First-principles data

Bi2FeScO6 (P4/mmm) / DFT (LDA) (remark: doubtful) / density of states within about 0.2 eV of the Fermi level 0.517 states/eV per atom / largest spin moment on one atom 1.764 μB
copper gold sulfide Cu3AuS2 (No. 155) / SG4 / elastic constant C44 -0.51 GPa
indium aluminum phosphide InAlP2 (No. 115) / DFT-PBEsol / lattice constant a 4.008 Å / lattice constant c 5.665 Å / density 3.718 g/cm³ / mean distance to the nearest neighbour 2.420 Å / shortest distance from P to its first shell of neighbours 2.385 Å / longest distance from P to its first shell of neighbours 2.527 Å
strontium calcium scandium oxide SrCa2Sc4O9 (No. 155) / evGW0@r2SCAN / calculated smallest direct gap 6.230 eV
intermetallic InGaBi2 (No. 25), on the lattice of InGaSb2 / DFT-PBEsol / density of states within about 0.2 eV of the Fermi level 0.405 states/eV per atom / mean Fermi velocity 10.04 10⁵ m/s
nickel tantalum bromide NiTa2Br12 (No. 2) / DFT-PBEsol (remark: doubtful) / hole mass (harmonic mean over directions) 2.472 m_e
cesium palladium telluride Cs2PdTe2 (No. 71) / DFT-PBEsol / electron effective mass 0.61 m_e
cobalt nickel chloride CoNiCl6 (No. 162), +3% uniaxial strain along [0001], other dimensions held / r2SCAN+rVV10 / magnetic moment 0.12 μB/atom
Nb15Sn (Pm-3m) / DFT-PBEsol / volume 17.7 Å³/atom
copper aluminum gallium oxide Cu2AlGaO4 (No. 166) / hybrid DFT (HSE06) / calculated smallest direct gap 3.908 eV / shear modulus (Hill average) 71.66 GPa / Young's modulus (Hill average) 189.3 GPa / elastic constant C11 280.6 GPa / elastic constant C12 86.79 GPa / elastic constant C13 94.33 GPa
SSeW (No. 187), -1% biaxial strain in the (0001) plane / r2SCAN+D3(BJ) / volume 18.9 Å³/atom
Sr4In2Cu6Sn3Ge5 (Fmm2) / hybrid DFT (HSE06) / calculated band gap 0.00 eV